[HSE06] hexagonal GaN, Mn–Li defect pair (Mn_Ga–Li_i), charge +1, spin 2, about C1 symmetry, nucleus: Ga with 4 N at 1.93 to 1.96 Å, 3.01 Å from the atom with the most spin (remark: the isotropic part lacks core polarization): isotropic ⁶⁹Ga hyperfine coupling a = 14.2 MHz, axial ⁶⁹Ga hyperfine coupling b (A∥ = a + 2b) = 1.07 MHz